PBE predicts that orthorhombic FeMnS2O8 in Amm2 ((2+2) SL) has an average bond length from Fe to its 6 closest atoms of 2.165 Å.